First-principles data

TiMn2Ga5 (I4/mmm)
functional: DFT (r2SCAN)
theoretical density: 7.24 g/cm^3
decomposition energy (negative if stable): 10 meV per atom
cohesive energy: 3.47 eV per atom
electronic density of states at the Fermi level N(E_F): 0.31 per eV per atom

BaCu₂S₂ (I4₁/amd, tetragonal)
functional: DFT (r2SCAN)
magnetization M: 0.00 μB per atom

γ-calcium orthogermanate
functional: Boltzmann equation in r2SCAN
proportion of κ_L due to wave-like phonon tunnelling at 300 K (Boltzmann equation, r2SCAN): 5.37 %
κ_L,max/κ_L,min at 300 K (r2SCAN, BTE): 1.58
lowest directional κ_L at 300 K (r2SCAN, phonon BTE): 5.09 W m⁻¹ K⁻¹
mean fractional phonon linewidth ⟨Γ/ω⟩ at T = 300 K from r²SCAN: 1.6 %
isotropic average of the lattice thermal conductivity tensor at 300 K (Boltzmann transport, r2SCAN meta-GGA): 7.04 W m⁻¹ K⁻¹
measured: Ca2GeO4 (cunyite, Pnma): thermal conductivity = 0.03 W/(cm K) (298 K, Cr4+-doped laser crystal)

Y₄N₃ (R-3m, rhombohedral)
functional: DFT (r2SCAN)
electrical resistivity due to phonon scattering at 300 K in the direction of highest conductivity (r²SCAN plus any spin-orbit coupling correction): 21.63 μΩ·cm

Zn₂BeO₃ (Cmc2₁, orthorhombic), temperature: 300
functional: r2SCAN+rVV10
lattice thermal conductivity κ_L in the c direction at 300 K from the phonon BTE with the r2SCAN functional: 22.21 W m⁻¹ K⁻¹
isotope effect P = κ_pure/κ_nat − 1 on the lattice thermal conductivity at 300 K in vdW-corrected r2SCAN: 6.52 %

Y₁₀Sn₃Te₃ (P-62m, hexagonal)
functional: DFT (r2SCAN)
atomic volume: 27.9 Å³ per atom

Mg₃Nb₂O₈ (I4₁/a, tetragonal)
functional: r2SCAN, harmonic
lowest zone-centre optical mode frequency calculated with r2SCAN (negative if imaginary): 58 cm⁻¹
r2SCAN maximum zone-center phonon frequency without the nonanalytic correction: 859 cm⁻¹
r2SCAN frequency of the softest cell-doubling mode (imaginary shown as negative): -40 cm⁻¹
frequency of the leading phonon instability in r²SCAN (negative, 0 if no mode is unstable): -40 cm⁻¹
maximum phonon wavenumber at the r2SCAN level: 869 cm⁻¹

ordered Hf₀.₅Ti₀.₅O₂ (P2₁2₁2, orthorhombic)
functional: r2SCANh
low-frequency dielectric constant: 60.5
measured: Hf0.5Ti0.5O2 (Pbcn): static permittivity = 33.3 (ceramic, quenched (high) form)

TmCuO₂ (R-3m, rhombohedral)
functional: Boltzmann equation in r2SCAN
proportion of κ_L due to wave-like phonon tunnelling at 300 K (Boltzmann equation, r2SCAN): 0.47 %
κ_L,max/κ_L,min at 300 K (r2SCAN, BTE): 1.18
lowest directional κ_L at 300 K (r2SCAN, phonon BTE): 20.58 W m⁻¹ K⁻¹
average phonon linewidth-to-frequency ratio at 300 K from the Boltzmann transport equation with r2SCAN: 1.43 %
isotropic average of the lattice thermal conductivity at 300 K at the r2SCAN level: 21.8 W m⁻¹ K⁻¹

Zr₂TaC₂ (C2/m, monoclinic)
functional: DFT (r2SCAN)
bulk resistivity at room temperature: 24.8 μΩ·cm

Y2Si3 (Imm2)
functional: DFT (r2SCAN)
bulk modulus K: 82 GPa

ordered ZrSn₁.₅Si₀.₅ (Pmma, orthorhombic)
functional: Ziman's formula (on r2SCAN's electron-phonon coupling, with PBEsol's spin-orbit correction)
phonon-limited TCR at 300 K (r2SCAN, including any SOC correction): 0.368 % per K

NaTa₃N₅ (Cmcm, orthorhombic), (100) surface
functional: DFT (r2SCAN)
surface energy σ: 1.20 J/m2

LiVO₃ (lithium metavanadate) (R-3, rhombohedral)
functional: strained cells' levels (r2SCAN, without spin-orbit coupling)
deformation potential constant E_1 for electrons: 1.5 eV

NiC₂O₄ (nickel(II) oxalate) (P2₁/c, monoclinic)
functional: Boltzmann equation in r2SCAN+U
remark: without scattering by spins
r2SCAN+U anisotropy ratio (max/min) of the lattice thermal conductivity at 300 K: 2.59
lattice thermal conductivity along the least conductive direction at 300 K (r2SCAN+U): 5.07 W m⁻¹ K⁻¹
Tr(κ_ph)/3 at 300 K from the phonon Boltzmann equation at the r2SCAN+U level: 8.06 W m⁻¹ K⁻¹

NbNiAs₂ (Pnma, orthorhombic)
functional: linear response in r2SCAN
electron-phonon mass enhancement parameter λ: 0.30